Q: What does PBE0-D3(BJ) give for the gas-phase reaction Fe(chd)(CO)3 → Fe(CO)3 + chd (chd: 1,3-cyclohexadiene) (remark: not checked against measurements)?
A: The BDE at 298 K is 227.9 kJ/mol and the reaction entropy at 298 K and 1 bar is 226 J/(mol K).

Q: What does PBE0-D3(BJ) give for the gas-phase reaction PtF2 → PtF + F (remark: not checked against measurements; spin-orbit coupling is treated only roughly)?
A: The BDE at 298 K is 428.2 kJ/mol and the reaction entropy at 298 K and 1 bar is 141 J/(mol K).

Q: What does ωB97M-V//PBE0-D3(BJ) give for the gas-phase reaction SiF3 → SiF2 + F?
A: The BDE at 298 K is 415.7 kJ/mol, the ΔG<sub>rxn</sub> at 298 K and 1 bar is 376 kJ/mol, the ΔG<sub>rxn</sub> at 500 K and 1 bar is 349 kJ/mol and the ΔG<sub>rxn</sub> at 700 K and 1 bar is 322 kJ/mol.

Q: What does ωB97M-V//PBE0-D3(BJ) give for the gas-phase reaction Bi(SiMe3)Cl2 → BiCl2 + SiMe3 (remark: not checked against measurements)?
A: The BDE at 298 K is 229.5 kJ/mol, the ΔG<sub>rxn</sub> at 298 K and 1 bar is 177 kJ/mol, the ΔG<sub>rxn</sub> at 500 K and 1 bar is 140 kJ/mol and the ΔG<sub>rxn</sub> at 700 K and 1 bar is 103 kJ/mol.

Q: What does PBE0-D3(BJ) give for the gas-phase reaction SiMe2(OH)2 → SiMe(OH)2 + Me?
A: The BDE at 298 K is 383.5 kJ/mol and the reaction entropy at 298 K and 1 bar is 172 J/(mol K).

Q: What does ωB97M(2)//PBE0-D3(BJ) give for the gas-phase reaction MoOI4 → MoOI3 + I?
A: The BDE at 298 K is 64.2 kJ/mol.

Q: What does ωB97M-V//PBE0-D3(BJ) in PySCF give for the gas-phase reaction SbCl3(NH3) → SbCl3 + NH3 (remark: not checked against measurements)?
A: The BDE at 298 K is 41.0 kJ/mol.

Q: What does PBE0-D3(BJ) give for the gas-phase reaction Y(dmp)3 → Y(dmp)2 + dmp (dmp: 3-dimethylaminopropyl) (remark: not checked against measurements; the functionals disagree widely)?
A: The BDE at 298 K is 319.6 kJ/mol and the reaction entropy at 298 K and 1 bar is 233 J/(mol K).

Q: What does r2SCAN-D4//PBE0-D3(BJ) give for the gas-phase reaction TaF5(NH3) → TaF5 + NH3 (remark: not checked against measurements)?
A: The BDE at 298 K is 124.8 kJ/mol.

Q: What does r2SCAN-D4//PBE0-D3(BJ) give for the gas-phase reaction GaH2(OSiMe3) → GaH2 + OSiMe3 (remark: not checked against measurements)?
A: The BDE at 298 K is 442.3 kJ/mol.

Q: What does ωB97M(2)//PBE0-D3(BJ) give for the gas-phase reaction Hf(OMe)4(OMe2) → Hf(OMe)4 + Me2O (remark: not checked against measurements)?
A: The BDE at 298 K is 49.7 kJ/mol.

Task: estimate the CCSD(T)//PBE0-D3(BJ) result for the gas-phase reaction Si(SiCl3)(OMe)3 → Si(OMe)3 + SiCl3.
Answer: BDE at 298 K 347.3 kJ/mol

Task: estimate the ωB97M-V//PBE0-D3(BJ) result for the gas-phase reaction ZnCl(hmds) → ZnCl + hmds (hmds: bis(trimethylsilyl)amido) (remark: not checked against measurements; unsure, as CCSD(T) disagrees).
Answer: BDE at 298 K 382.3 kJ/mol, ΔG<sub>rxn</sub> at 298 K and 1 bar 327 kJ/mol, ΔG<sub>rxn</sub> at 500 K and 1 bar 288 kJ/mol and ΔG<sub>rxn</sub> at 700 K and 1 bar 249 kJ/mol

Q: What does ωB97M-V//PBE0-D3(BJ) give for the gas-phase reaction NiCl2(AsH3) → NiCl2 + AsH3 (remark: this method missed its lab check)?
A: The BDE at 298 K is 59.2 kJ/mol, the ΔG<sub>rxn</sub> at 298 K and 1 bar is 28 kJ/mol, the ΔG<sub>rxn</sub> at 500 K and 1 bar is 5 kJ/mol and the ΔG<sub>rxn</sub> at 700 K and 1 bar is -18 kJ/mol.

Task: estimate the r2SCAN-D4//PBE0-D3(BJ) result for the gas-phase reaction SnCl3(SMe) → SnCl3 + SMe (remark: not checked against measurements).
Answer: BDE at 298 K 250.1 kJ/mol

Task: estimate the ωB97M(2)//PBE0-D3(BJ) result for the gas-phase reaction Si(NMe2)3(NiPr2) → Si(NMe2)3 + NiPr2 (remark: not checked against measurements).
Answer: BDE at 298 K 398.5 kJ/mol

Task: estimate the ωB97M-V//PBE0-D3(BJ) result for the gas-phase reaction Ta(OH)4 → Ta(OH)3 + OH (remark: not checked against measurements).
Answer: BDE at 298 K 425.9 kJ/mol, ΔG<sub>rxn</sub> at 298 K and 1 bar 383 kJ/mol, ΔG<sub>rxn</sub> at 500 K and 1 bar 354 kJ/mol and ΔG<sub>rxn</sub> at 700 K and 1 bar 325 kJ/mol

Task: estimate the CCSD(T)//PBE0-D3(BJ) result for the gas-phase reaction GeMe3(SH) → GeMe3 + SH (remark: not checked against measurements).
Answer: BDE at 298 K 349.1 kJ/mol

Task: estimate the r2SCAN-D4//PBE0-D3(BJ) result for the gas-phase reaction La(triaz)3 → La(triaz)2 + triaz (triaz: 1,3-diisopropyltriazenido) (remark: not checked against measurements; the functionals disagree widely).
Answer: BDE at 298 K 397.3 kJ/mol

Task: estimate the ωB97M-V//PBE0-D3(BJ) result for the gas-phase reaction V(NtBu)Cl3 → V(NtBu)Cl2 + Cl.
Answer: BDE at 298 K 318.2 kJ/mol, ΔG<sub>rxn</sub> at 298 K and 1 bar 271 kJ/mol, ΔG<sub>rxn</sub> at 500 K and 1 bar 239 kJ/mol and ΔG<sub>rxn</sub> at 700 K and 1 bar 207 kJ/mol

Task: estimate the r2SCAN-D4//PBE0-D3(BJ) result for the gas-phase reaction MoCl5(OiPr) → MoCl5 + OiPr (remark: not checked against measurements).
Answer: BDE at 298 K 219.2 kJ/mol

Task: estimate the ωB97M(2)//PBE0-D3(BJ) result for the gas-phase reaction LaCp3(OH2) → LaCp3 + H2O (remark: not checked against measurements).
Answer: BDE at 298 K 55.7 kJ/mol

Task: estimate the PBE0-D3(BJ) result for the gas-phase reaction NI → N + I (remark: not checked against measurements).
Answer: BDE at 298 K 179.1 kJ/mol and reaction entropy at 298 K and 1 bar 91 J/(mol K)

Q: What does PBE0-D3(BJ) give for the gas-phase reaction ZrCpBr3 → ZrCpBr2 + Br (remark: not checked against measurements)?
A: The BDE at 298 K is 387.7 kJ/mol and the reaction entropy at 298 K and 1 bar is 160 J/(mol K).

Q: What does ωB97M(2)//PBE0-D3(BJ) give for the gas-phase reaction SiCl3(NEt2) → SiCl3 + NEt2 (remark: not checked against measurements)?
A: The BDE at 298 K is 414.8 kJ/mol.

Q: What does r2SCAN-D4//PBE0-D3(BJ) give for the gas-phase reaction TeMe(CF3) → TeMe + CF3 (remark: spin-orbit coupling is treated only roughly)?
A: The BDE at 298 K is 202.9 kJ/mol.

Q: What does ωB97M-V//PBE0-D3(BJ) give for the gas-phase reaction W(CO)5(PH3) → W(CO)4(PH3) + CO (remark: this method missed its lab check)?
A: The BDE at 298 K is 185.3 kJ/mol, the ΔG<sub>rxn</sub> at 298 K and 1 bar is 135 kJ/mol, the ΔG<sub>rxn</sub> at 500 K and 1 bar is 99 kJ/mol and the ΔG<sub>rxn</sub> at 700 K and 1 bar is 64 kJ/mol.

Q: What does r2SCAN-D4//PBE0-D3(BJ) give for the gas-phase reaction Cr(CO)5(PH3) → Cr(CO)4(PH3) + CO (remark: this method missed its lab check)?
A: The BDE at 298 K is 190.7 kJ/mol.

Q: What does ωB97M-V//PBE0-D3(BJ) give for the gas-phase reaction ReCp(CO)2(SMe2) → ReCp(CO)(SMe2) + CO (remark: not checked against measurements)?
A: The BDE at 298 K is 266.7 kJ/mol, the ΔG<sub>rxn</sub> at 298 K and 1 bar is 217 kJ/mol, the ΔG<sub>rxn</sub> at 500 K and 1 bar is 183 kJ/mol and the ΔG<sub>rxn</sub> at 700 K and 1 bar is 149 kJ/mol.

Q: What does CCSD(T)//PBE0-D3(BJ) give for the gas-phase reaction Ba(allyl)2 → Ba(allyl) + allyl (remark: not checked against measurements; the program warned about an electronic state)?
A: The BDE at 298 K is 231.9 kJ/mol.

Q: What does ωB97M(2)//PBE0-D3(BJ) give for the gas-phase reaction MoF2(OH)3 → MoF2(OH)2 + OH (remark: not checked against measurements)?
A: The BDE at 298 K is 348.6 kJ/mol.

Task: estimate the CCSD(T)//PBE0-D3(BJ) result for the gas-phase reaction Rh(EtCp)(CO)2 → Rh(EtCp)(CO) + CO (remark: not checked against measurements; a ground state's spin is unsure).
Answer: BDE at 298 K 222.5 kJ/mol